First-principles data

r2SCAN run on CrTiHfN3 in P3m1, neutral Hf vacancy, 24-atom cell, from the pure elements (remark: not the ground state) finished: formation energy E_f = 2.08 eV
r2SCAN run on cubic Ag3ZrS4 in P-43m, neutral Ag-on-Zr antisite defect, relative to the pure elements, supercell of 32 atoms finished: formation energy E_f = 7.06 eV
PBEsol run on cubic Y6CaSe8 in Fm-3m, neutral vacant Ca site, relative to the pure elements, supercell of 60 atoms (remark: doubtful) finished: formation energy E_f = 2.33 eV
PBEsol run on Y3PO3 in P-1, neutral O vacancy (site 3 of 3), 28-atom cell, from the pure elements finished: formation energy E_f = 6.58 eV
PBEsol run on Al7As5Sb2 in Cm, neutral As vacancy (site 3 of 3), 28-atom cell, from the pure elements (remark: doubtful: it relaxed to a cell whose proportions differ from the given one's by over 8%) finished: formation energy E_f = 3.40 eV
LDA run on trigonal AlFeF6 in P-31c, neutral Al-on-Fe antisite defect, relative to the pure elements, supercell of 48 atoms (remark: doubtful: it includes the strain energy of another functional's geometry) finished: formation energy E_f = -5.48 eV
WC run on Ta5Sb4 in I4/m, neutral Ta vacancy (13-fold site), 27-atom cell, Sb-rich (remark: doubtful: it includes the strain energy of another functional's geometry) finished: formation energy E_f = 1.68 eV
PBEsol run on Zn2Ga3Al6 in R-3m, neutral Al vacancy (next to 9 Al and 3 Zn), 44-atom cell, from the pure elements finished: formation energy E_f = 0.76 eV
r2SCAN run on triclinic AuSiAs in P1, neutral vacant Si site, relative to the pure elements, supercell of 36 atoms finished: formation energy E_f = 2.96 eV
r2SCAN run on trigonal Cu2UAs2 in P-3m1, neutral As-on-Cu antisite defect, relative to the pure elements, supercell of 30 atoms (remark: doubtful: it includes the strain energy of another functional's geometry) finished: formation energy E_f = 2.23 eV
r²SCAN+SOC run on monoclinic Al3Au7La2 in P2/m, neutral B in an interstitial position, relative to the pure elements, supercell of 24 atoms (remark: doubtful: it includes the strain energy of another functional's geometry) finished: formation energy E_f = 1.84 eV
PET-MAD-S 1.6 (machine-learned potential) run on cubic SnAuSb in F-43m, neutral Sn-on-Au antisite defect, relative to the pure elements, supercell of 24 atoms finished: formation energy E_f = 1.11 eV
r²SCAN-L run on tetragonal W2BiAgO8 in I-4, neutral Li in an interstitial position, relative to the pure elements, supercell of 24 atoms (remark: doubtful: it includes the strain energy of another functional's geometry) finished: formation energy E_f = -0.61 eV
MACE-MPA-0 (machine-learned potential) run on CrInS3, neutral vacant In site in a sheet, relative to the pure elements, supercell of 20 atoms finished: formation energy E_f = 2.83 eV
PET-MAD-S 1.6 (machine-learned potential) run on rhombohedral GaSb in R-3m, neutral vacant Sb site, 28-site supercell, μ_Ga at the Ga-rich limit finished: formation energy E_f = 2.32 eV
PBEsol run on hexagonal Pt3CaB in P-6m2, neutral Ca-on-Pt antisite defect, relative to the pure elements, supercell of 30 atoms finished: formation energy E_f = 2.08 eV
WC run on monoclinic Ga2In3P2As3 in Cm, neutral In-on-Ga antisite defect (next to 3 As and 1 P), relative to the pure elements, supercell of 30 atoms (remark: doubtful: it includes the strain energy of another functional's geometry) finished: formation energy E_f = 0.33 eV
PBEsol run on MgHf4N5 in I4/m, neutral H interstitial, 30-atom cell, from the pure elements finished: formation energy E_f = 1.54 eV
PBEsol run on tetragonal Ir4Mg8Sr in I4/mmm, neutral Mg-on-Ir antisite defect, relative to the pure elements, supercell of 52 atoms (remark: doubtful) finished: formation energy E_f = 0.51 eV
PET-MAD-S 1.6 (machine-learned potential) run on rhombohedral HfGe4SiN8 in R3m, neutral vacant N site (next to 4 Ge), relative to the pure elements, supercell of 28 atoms finished: formation energy E_f = 2.79 eV
HSE06 run on cubic SnCr4Se8 in F-43m, neutral Sn-on-Se antisite defect (3-fold site), relative to the pure elements, supercell of 26 atoms (remark: doubtful: it includes the strain energy of another functional's geometry) finished: formation energy E_f = 3.32 eV
PBEsol run on TiTa5W6 in C2/m, neutral Ta vacancy (site 2 of 3), 24-atom cell, from the pure elements finished: formation energy E_f = 4.89 eV
PET-OMat-S (machine-learned potential) run on tetragonal PtRhYSi2 in P4/nmm, neutral Pt-on-Y antisite defect, relative to the pure elements, supercell of 40 atoms finished: formation energy E_f = 3.60 eV
PBEsol run on tetragonal PdSr3Ba in I4mm, neutral Ba self-interstitial, relative to the pure elements, supercell of 25 atoms finished: formation energy E_f = 1.37 eV
PBEsol run on Bi2SSe2, neutral Se vacancy (6-fold site) in a sheet, 35-atom cell, from the pure elements finished: formation energy E_f = 1.94 eV
AM05 run on orthorhombic MoWGe2Si2 in Amm2, neutral vacant Mo site, relative to the pure elements, supercell of 36 atoms (remark: doubtful: it includes the strain energy of another functional's geometry) finished: formation energy E_f = 2.99 eV
PET-OMat-S (machine-learned potential) run on cubic GaCuPdIr in F-43m, neutral Cu-on-Ga antisite defect, relative to the pure elements, supercell of 32 atoms finished: formation energy E_f = 1.64 eV
HSE06 run on GaAl6P2As5 in Imm2, neutral Al vacancy (site 1 of 6), 28-atom cell, from the pure elements (remark: doubtful: it includes the strain energy of another functional's geometry) finished: formation energy E_f = 4.02 eV
LDA run on MgMnSn4 in Fmmm, neutral Mn vacancy, 24-atom cell, from the pure elements (remark: doubtful: it includes the strain energy of another functional's geometry) finished: formation energy E_f = 0.22 eV
HSE06 run on ZnGa2SSe3 in P1, neutral Ga interstitial, 35-atom cell, from the pure elements (remark: doubtful: it includes the strain energy of another functional's geometry) finished: formation energy E_f = 2.88 eV
rVV10 run on trigonal ordered Sn0.6Ge0.4Se2 in P-3m1, neutral Ge-on-Se antisite defect (site 5 of 5), relative to the pure elements, supercell of 45 atoms finished: formation energy E_f = -0.95 eV
HSE06 run on monoclinic Pt4Sr2Si3 in C2, neutral He in an interstitial position, relative to the pure elements, supercell of 36 atoms (remark: doubtful: it includes the strain energy of another functional's geometry) finished: formation energy E_f = 1.08 eV